compound	case	functional	remark	result
gaseous TiCl2(NMe2)⁻	triplet, anion of: dichloro(dimethylamido)titanium	r²SCAN-D4//ωB97X-D3(BJ)	the singlet is spin-contaminated, so the true gap may differ much	singlet energy relative to the triplet (without ZPE) 0.16 eV
solution equilibrium [Fe(H2O)6]^3+ + C6H5O3^- <=> [Fe(C6H5O3)(H2O)4]^2+ + 2 H2O with water as the solvent	ligand, in any protonation state: maltolate	PBE0-D3(BJ)/SMD//B3LYP-D4 with 12 explicit outer waters	the same calculation in ωB97M-V/SMD missed its lab check; the method's mean absolute error on like measurements is 2.2 log units	log10 K_assoc at T = 25 °C 15.0